Calculated properties

Pt5In (P-62m), biaxially strained by -1.6% in the (0001) plane / PET-OMat-S (machine-learned potential) / lowest q = 0 optical phonon frequency ν_opt (minus sign if imaginary): 33.09 1/cm
SnGe (P3m1), biaxially strained by -0.75% in the (11-20) plane / r²SCAN / lowest q = 0 optical phonon frequency ν_opt (minus sign if imaginary): 36.26 1/cm